Ga2NAs (space group P-4m2), +2.25% shear strain between [001] and [110]; PBE+D3; strain-induced change in total energy 1.783 meV/atom; shear stress τ 1.482 GPa
In5AlP4As2 (space group P3m1), -3% biaxial strain in the (0001) plane, other dimensions held; r²SCAN; strain-induced change in total energy 25.34 meV/atom; mean in-plane stress σ∥ (positive = tensile) -5.606 GPa
ordered Cd0.5Zn0.5Se (space group P3m1, No. 156), +1% (0001) biaxial strain, out-of-plane dimension fixed; GGA-PBEsol; strain-induced change in total energy 1.564 meV/atom; mean in-plane stress σ∥ (positive = tensile) 1.199 GPa
CdMnTe2 (space group Cm, No. 8), +3% strain applied along the [100] axis; SevenNet-l3i5 (machine-learned potential); strain-induced change in total energy 2.973 meV/atom; applied uniaxial stress (σ > 0 for tension) 0.969 GPa